First-principles data

formula  space group  system  method  work function Φ [eV]
RuCuAl4  P4/nbm  (101) surface, 11.7 Å film  v2-sregTM  4.7